DFT results

When Cu2Sn3SiN4 in P21 is calculated with r²SCAN+rVV10, the theoretical density is 5.09 g/cc, the ΔE vs. competing phases is 163 meV/atom, the atomization energy per atom is 4.43 eV per atom and the electronic density of states at the Fermi level N(EF) is 0.24 per eV per atom.
We ran r²SCAN on BaFe2O4 in Cmc21 and found that its theoretical density is 4.83 g/cc, its ΔE vs. competing phases is -45 meV/atom and its atomization energy per atom is 5.43 eV per atom. Experimentally, BaFe2O4 (Cmc21) has a density of 4.806 g/cm³ (orthorhombic, X-ray density, XRD Rietveld refinement).
We ran r²SCAN+U+rVV10 on Ba4ZnScRuMoO12 in Pmmn and found that its formation energy per atom is -2.73 eV per atom.
We ran r²SCAN on FeGaB in R-3m and found that its net magnetic moment μ is 0.00 Bohr magnetons per atom.